Computed values

TiPtAu (I4mm)
functional: PET-MAD-S 1.6 (machine-learned potential)
G_Hill: 45.25 GPa
isotropic Young's modulus in the Voigt–Reuss–Hill (VRH) scheme: 123.9 GPa
elastic stiffness constant C11: 185.3 GPa
elastic stiffness constant C12: 169.7 GPa
elastic stiffness constant C13: 117.3 GPa
elastic stiffness constant C33: 241.2 GPa

BeZnTe2 (I-42d)
functional: PET-OMAD-S+D3(BJ) (machine-learned potential)
G_Hill: 32.50 GPa
isotropic Young's modulus in the Voigt–Reuss–Hill (VRH) scheme: 82.41 GPa
elastic stiffness constant C11: 88.93 GPa
elastic stiffness constant C12: 45.37 GPa
elastic stiffness constant C13: 44.45 GPa
elastic stiffness constant C33: 85.95 GPa

Ru3CuAl6 (Amm2)
functional: MACE-MPA-0 (machine-learned potential)
G_Hill: 85.14 GPa
isotropic Young's modulus in the Voigt–Reuss–Hill (VRH) scheme: 218.0 GPa
Poisson's ratio (Hill): 0.280
longitudinal sound velocity vl (polycrystalline): 6.594 km/s
isotropic aggregate VS: 3.644 km/s
elastic Debye temperature θD: 505.3 K

In2Au2Sn (P-3m1)
functional: MACE-MPA-0 (machine-learned potential)
G_Hill: 6.88 GPa
isotropic Young's modulus in the Voigt–Reuss–Hill (VRH) scheme: 19.65 GPa
elastic stiffness constant C11: 60.38 GPa
elastic stiffness constant C12: 42.55 GPa
elastic stiffness constant C13: 40.31 GPa
elastic stiffness constant C33: 48.50 GPa

ScIn4N5 (I4/m)
functional: MACE-MPA-0 (machine-learned potential)
G_Hill: 92.49 GPa
isotropic Young's modulus in the Voigt–Reuss–Hill (VRH) scheme: 235.5 GPa
elastic stiffness constant C11: 280.8 GPa
elastic stiffness constant C12: 113.7 GPa
elastic stiffness constant C13: 124.6 GPa
elastic stiffness constant C33: 269.3 GPa

Co2GaSn3 (Fmm2)
functional: PET-OMat-S (machine-learned potential)
G_Hill: 52.71 GPa
isotropic Young's modulus in the Voigt–Reuss–Hill (VRH) scheme: 135.3 GPa
ω_max(Γ) of the simulation cell: 233.4 cm-1
Poisson's ratio (Hill): 0.284
longitudinal sound velocity vl (polycrystalline): 4.511 km/s
isotropic aggregate VS: 2.479 km/s

SrPb3 (Pm-3m)
functional: PET-OMAD-S (machine-learned potential)
G_Hill: 16.04 GPa
isotropic Young's modulus in the Voigt–Reuss–Hill (VRH) scheme: 42.06 GPa
elastic stiffness constant C11: 50.47 GPa
elastic stiffness constant C12: 30.47 GPa
elastic stiffness constant C44: 22.01 GPa
Poisson's ratio (Hill): 0.311

ZnGa2S2Se2 (P1)
functional: PET-OMat-S (machine-learned potential)
G_Hill: 26.54 GPa
isotropic Young's modulus in the Voigt–Reuss–Hill (VRH) scheme: 65.16 GPa
ω_max(Γ) of the simulation cell: 323.5 cm-1
Poisson's ratio (Hill): 0.228
longitudinal sound velocity vl (polycrystalline): 4.168 km/s
isotropic aggregate VS: 2.475 km/s